LDA run on VSSe [P-3m1, trigonal] finished: calculated electronic band gap = 0.0 eV